First-principles data

We ran r²SCAN on intermetallic NiRu4Al5 (P4/mmm) and found that its states at the Fermi level per eV per atom of its element (Ni 3d) is 0.41, its states at the Fermi level per eV per atom of its element (Ru 4d) is 1.24 and its states at the Fermi level per eV per atom of its element (Al 3p) is 0.16.
We ran r²SCAN on intermetallic MoRuRhPt (Pmmm) (remark: metallic, and in good metals electrons carry most of the heat) and found that its electronic thermal conductivity by Wiedemann Franz at 300 K is 35 W/(m K), its bulk over shear modulus is 1.82, its longitudinal sound speed is 6.08 km/s, its transverse sound speed is 3.42 km/s, its mean sound speed is 3.81 km/s, its Debye temperature is 466 K and its minimum lattice thermal conductivity is 1.2 W/(m K).